{"formula": "amorphous SiO2 with 4.1 OH per nm²", "case": "reaction C4H12NSi* + H2O → C4H13NOSi + H* at a full inhibitor layer of bis(dimethylamino)dimethylsilane (bound by SiMe2(NMe2)2 + H* → SiC4H12N* + C2H7N; 2.1 per nm²), 1.45 nm² cell", "xc": "rev-vdW-DF2//r2SCAN+rVV10", "remark": "r2SCAN+rVV10 missed its lab check on layers' densities and losses; one patch of a glass that a learned potential made; the slab has a lower form", "energy barrier with respect to the adsorbed state [eV]": 1.48, "energy of the transition state with respect to the separated reactants [eV]": 0.85, "ΔE, separated reactants → adsorbed products [eV]": -0.14, "overall energy change of reaction from isolated reactants to isolated products [eV]": 0.41, "byproduct desorption energy, E_des [eV]": 0.55}
{"formula": "otherwise Br-covered Si(001)-2×1", "case": "reaction AsH3(g) → AsH2* + H* (dissociative adsorption) at the two atoms of one dimer (bare Si and bare Si), 2.36 nm² cell", "xc": "rev-vdW-DF2//r2SCAN+rVV10", "remark": "r2SCAN+rVV10 missed its lab check on barriers", "activation energy with respect to the adsorbed reactant [eV]": 0.49, "ETS − E(separated reactants) [eV]": -0.53, "reverse activation energy [eV]": 1.85}